When tetragonal RbMn2SbS [No. 107] is calculated with r2SCAN meta-GGA, the largest atom-resolved magnetic moment is 3.97 μB, the magnetization is 0.00 T and the E(lowest non-FM order) − E(FM) is -395 meV per magnetic atom.
We ran r2SCAN meta-GGA on hexagonal Gd2MoRu3 [No. 194] and found that its largest atom-resolved magnetic moment is 7.12 μB, its magnetization is 1.47 T, its spin polarization ratio at the Fermi energy (absolute value) is 29 % and its E(lowest non-FM order) − E(FM) is 20 meV per magnetic atom.
We ran r2SCAN+U on rhombohedral VTcF6 [No. 148] and found that its largest atom-resolved magnetic moment is 2.10 μB, its magnetization is 0.00 T and its E(lowest non-FM order) − E(FM) is -107.6 meV per magnetic atom.
We ran r2SCAN meta-GGA on triclinic MgMn2SbO6 [No. 1] and found that its largest atom-resolved magnetic moment is 4.05 μB and its magnetization is 0.11 T.